At the RPBE on rescaled r2SCAN geometries level, the Mg_Cu + N_i defect complex in Cu in Fm-3m (supercell with 108 lattice sites) (remark: not checked against measurements; only an order of magnitude, with no vibrational entropy) shows a log10 of the equilibrium pairing constant (the pairs' concentration over the product of the lone atoms', all per host atom, in dilute solution at 100 °C) of 5.7 and a log10 of the equilibrium pairing constant (the pairs' concentration over the product of the lone atoms', all per host atom, in dilute solution at 400 °C) of 3.5.